Task: estimate the BEEF-vdW result for TiMo2Si6 in C222.
Answer: formation energy per atom -0.48 eV/atom

Task: estimate the AM05 result for Zr$_{2}$NbC$_{2}$N in P-3m1 (remark: doubtful: it includes the strain energy of another functional's geometry).
Answer: formation energy per atom -1.16 eV/atom

Task: estimate the DFT (PBEsol) result for Zr3Si5 in P-62m.
Answer: electrical resistivity at 300 K 49.9 μΩ-cm

Task: estimate the optB88-vdW result for tetradymite-type Sb$_{2}$SeTe$_{2}$ (+6.75% shear, axes [1-100] and [0001]).
Answer: strain energy E$_{s}$ 6.438 meV/atom and shear stress 0.725 GPa

Q: What does DFT (PBEsol) give for ordered Ge$_{0.5}$Sn$_{0.5}$S in C2/m?
A: The frequency of the lowest Γ-point optical mode (negative values denote imaginary frequencies) is -60.91 cm⁻¹.

Task: estimate the DFT (PBEsol) result for YHfAl in P4/nmm.
Answer: calculated band gap E$_{g}$ 0.00 eV

Task: estimate the DFT (PBEsol) result for Rb$_{2}$PdS$_{2}$ in Immm.
Answer: VRH shear modulus G 17.77 GPa, aggregate Young's modulus Y (VRH) 45.71 GPa, polycrystalline Poisson's ratio ν (Hill average) 0.286, longitudinal wave velocity of the polycrystalline aggregate 3.659 km s⁻¹ and polycrystalline shear wave velocity 2.003 km s⁻¹

Q: What does DFT (PBEsol) give for Cd2Sn2P3Sb in C2 (+4.5% biaxial strain in the (010) plane)?
A: The frequency of the lowest Γ-point optical mode (negative values denote imaginary frequencies) is 49.30 cm⁻¹.